DFT results

We ran rSCAN on CrPd2 in Fmmm and found that its volume is 15 Å³ per atom.

When As2 La4 P1 Sb1 in Cmmm (-1.5% biaxial strain in the (001) plane) is calculated with r²SCAN, the volume is 30 Å³ per atom.

When ZnAc2O4 in I4/mmm is calculated with r²SCAN, the volume is 15 Å³ per atom.

When As2 Ba1 Zr1 in P6_3/mmc (-0.5% biaxial strain in the (10-10) plane) is calculated with r²SCAN, the volume is 27 Å³ per atom.